Calculated properties

- hafnium titanium phosphide HfTi₃P₂ (No. 107): DFT (PBEsol) wavenumber of the lowest-lying optical phonon at the Brillouin zone centre (negative if imaginary) 135.0 1/cm, phonon contribution to the basal-plane electrical resistivity at room temperature 15.89 micro-ohm cm, c-axis electron-phonon resistivity at room temperature 50.48 micro-ohm cm, electron-phonon coupling strength λ 0.260, electron mean free path at room temperature 7.799 nm
- V₄GaC₂As (No. 187): DFT (PBEsol) wavenumber of the lowest-lying optical phonon at the Brillouin zone centre (negative if imaginary) 108.9 1/cm, phonon contribution to the basal-plane electrical resistivity at room temperature 21.03 micro-ohm cm, c-axis electron-phonon resistivity at room temperature 79.94 micro-ohm cm, electron-phonon coupling strength λ 0.369, electron mean free path at room temperature 5.231 nm
- Mg-La-Sc-Cd compound MgLaScCd (No. 216): HSE06 hybrid DFT wavenumber of the lowest-lying optical phonon at the Brillouin zone centre (negative if imaginary) 98.81 1/cm
- Cd₃In₃P₃Se₂S (No. 8): SevenNet-l3i5 (machine-learned potential) wavenumber of the lowest-lying optical phonon at the Brillouin zone centre (negative if imaginary) 45.71 1/cm
- BiSb₃P₄O₄ (No. 1): r2SCAN+D3(BJ) wavenumber of the lowest-lying optical phonon at the Brillouin zone centre (negative if imaginary) 44.07 1/cm
- Cs2CdHgSb2 (P-6m2): PET-MAD-S 1.6 (machine-learned potential) wavenumber of the lowest-lying optical phonon at the Brillouin zone centre (negative if imaginary) 29.27 1/cm
- niobium titanium molybdenum sulfide NbTiMoS₆ (No. 156): r2SCAN+D3(BJ) wavenumber of the lowest-lying optical phonon at the Brillouin zone centre (negative if imaginary) 25.76 1/cm
- W3VC2Si2 (P3m1): DFT (PBEsol) wavenumber of the lowest-lying optical phonon at the Brillouin zone centre (negative if imaginary) 73.64 1/cm
- Nb3Mo3IrAl (R3): MACE-MPA-0 (machine-learned potential) wavenumber of the lowest-lying optical phonon at the Brillouin zone centre (negative if imaginary) 57.78 1/cm
- magnesium indium tin arsenide MgIn₂SnAs₄ (No. 121), external pressure of 0.5 GPa: MACE-MPA-0+D3(BJ) (machine-learned potential) wavenumber of the lowest-lying optical phonon at the Brillouin zone centre (negative if imaginary) 46.62 1/cm
- Y2In2S (R-3m), +1% biaxial strain in the (0001) plane: DFT (PBEsol) wavenumber of the lowest-lying optical phonon at the Brillouin zone centre (negative if imaginary) 44.95 1/cm
- Ti-Cu compound Ti₃Cu₂ (No. 139), external pressure of 2 GPa: PET-OMAD-S (machine-learned potential) wavenumber of the lowest-lying optical phonon at the Brillouin zone centre (negative if imaginary) 151.4 1/cm